orthorhombic In2Ga2P3Sb (Amm2, #38), Pm order by PET-OMat-S+D3(BJ) (machine-learned potential) => energy relative to the Amm2 ordering 4.972 meV atom⁻¹
monoclinic ordered Hf0.75Zr0.25O2 (C2/c, #15) by SCAN (remark: doubtful: it includes the strain energy of another functional's geometry) => energy relative to the Amm2 ordering -0.559 meV atom⁻¹